Calculated properties

With DFT-PBEsol, we obtain for cubic BaTiO3 (space group Pm-3m) (-2% biaxial strain in the (111) plane) a computed minimum direct energy gap of 1.776 eV. When unstrained BaTiO3 (Pm-3m) is measured, the band gap is 3.41 eV (thermal gap from high-temperature equilibrium conductivity (above 600 C), conductivity minimum vs PO2).